First-principles data

[r2SCAN+U+rVV10] orthorhombic Ni2K3O4 (10-1) surface (Cmcm): E_surf = 0.46 J/m^2
[DFT-r2SCAN] orthorhombic Ir2Tc (010) surface (Cmcm): E_surf = 3.09 J/m^2
[DFT-r2SCAN] orthorhombic ZnZr2N (001) surface (Cmcm): E_surf = 1.71 J/m^2
[DFT-r2SCAN] PbZn31O16Se16 (C2), (110) surface: E_surf = 0.60 J/m^2
[DFT-r2SCAN] triclinic Sc6TmLa17O36 (001) surface (P1) (remark: may be polar): E_surf = 1.22 J/m^2
[DFT-r2SCAN] CaSmGa (Pnma), (101) surface: E_surf = 0.91 J/m^2
[DFT-PBEsol] HfTaAl6 (P4/mmm), (101) surface: E_surf = 1.92 J/m^2
[DFT-r2SCAN] orthorhombic Al2Mo (111) surface (Fddd): E_surf = 1.73 J/m^2
[DFT-r2SCAN] orthorhombic AgCu2La2 (111) surface (Cmmm): E_surf = 0.95 J/m^2
[DFT-r2SCAN] Hf2CuN (P63/mmc), (0001) surface: E_surf = 1.84 J/m^2
[r2SCAN+rVV10] orthorhombic MgNaF3 (100) surface (Pnma): E_surf = 0.93 J/m^2
[DFT-r2SCAN] orthorhombic CoVZr (102) surface (Amm2): E_surf = 2.37 J/m^2